Simulation summary

Compound  Symmetry  Case  Method  Remark  Net moment [μB/atom]
orthorhombic Re2CoSn3  Cmmm  with the lattice vectors of Mn2CoSn3  LDA  -  0.00
CeZrPd2Sb2  C2/m  -1.5% uniaxial strain along [11-20]  HSE06  -  0.02
monoclinic CrFe2I6  C2/m  -  HSE06  -  1.33
Ni2Pt  P-3m1  -  HSE06  -  0.82
Ni3Zn  P4/mmm  -  LDA  -  0.23
orthorhombic TaNbMn  Imma  -  vdW-DF-cx  -  0.17
orthorhombic VTaO4  F222  -  N12  not the ground state  0.00
triclinic LiRuCl6  P-1  -  HSE06  -  0.00
Fe5SiAs  P4/mmm  -3% biaxial strain in the (001) plane, other dimensions held  LDA  -  0.95
CaFe2Al3  P4/mmm  +3.38% shear strain between [110] and [001]  PBEsol  doubtful: it relaxed to a cell whose proportions differ from the given one's by over 8%  0.18
YFe2GeSi  I4mm  +1.5% biaxial strain in the (001) plane  HSE06  doubtful: it relaxed to a cell whose proportions differ from the given one's by over 8%  1.11
α-AuO2F6  -  pressure: 1 GPa  rVV10  -  0.11